Simulation summary

| compound | system | functional | remark | result |
|---|---|---|---|---|
| single Si vacancy in the near-interface region of Si3N4 on (001)-oriented Si | 2.5 Å into Si from interface 2, 4-fold Si-coordinated site | TASK | one site in one model; includes a wider rearrangement of the stack; not converged with the cell's size; the same calculation in HSE06 missed its lab check | transition level above valence band of Si (0/-1) 0.94 eV |
| amorphous SiO2 with an areal OH density of 4.1 groups/nm² | reaction O-H* + (O)2Zr(NMe2)2* → (O)3Zr(NMe2)* + HNMe2 (later ligand exchange; following O-H* + Zr(NMe2)4 → O-Zr(NMe2)3* + HNMe2 and then O-H* + O-Zr(NMe2)3* → (O)2Zr(NMe2)2* + HNMe2; the grafted Zr is bonded to two O of the surface), surface supercell of 1.45 nm² | HSE06-D3(BJ)//r2SCAN+rVV10 | not checked against measurements; may be largely strain; one patch of a glass that a learned potential made | reaction energy (to the separated products) 0.30 eV; reaction energy (to the adsorbed products, before desorption) -0.69 eV; desorption energy of the gaseous product 0.99 eV |